DFT results

Task: estimate the PBEsol result for orthorhombic SrTiO<sub>3</sub> (Amm2) (pressurized to 6 GPa).
Answer: calculated E<sub>gap</sub> 1.86 eV
In the lab, SrTiO3 (perovskite) shows a band gap of 3.2 eV (n-type anode, band-gap light photon energy).

Q: What does PBEsol+U give for rhombohedral MgZnO<sub>2</sub> (R-3m) (remark: without LO-TO splitting)?
A: The highest optical phonon frequency at Γ is 537 cm-1.

Q: What does PBEsol give for trigonal CdHgSSe (P3m1) (under uniaxial strain of -0.8% in the [0001] direction)?
A: The lattice parameter a is 4.248 Å, the lattice parameter c is 6.856 Å, the ρ<sub>calc</sub> is 6.570 g cm⁻³, the mean nearest-neighbour distance is 2.560 Å, the distance from cadmium to the closest atom in its first coordination shell is 2.529 Å and the maximum first-shell bond length around cadmium is 2.615 Å.

Q: What does r²SCAN give for HfSi2N4 (Imma)?
A: The cell volume per atom is 10.0 Å^3/atom.